First-principles data

We ran one-shot HSE06 on r²SCAN+rVV10 orbitals and geometries on a freestanding Hf₀.₅Zr₀.₅O₂ membrane with (101) faces and 8 cation layers, derived from the polar oIII polymorph (Pca2_1) (polar along c, Hf and Zr ordered in alternate layers, positive face with 1 adsorbed H₂O minus 1 H⁺, negative face with 1 adsorbed H₂O plus 1 H⁺, all per 37 Å²) (remark: not checked against measurements; sensitive to the arrangement of H) and found that its shift in bulk-based ionization potential from the bare-slab value (averaged over both surfaces) is -0.23 eV.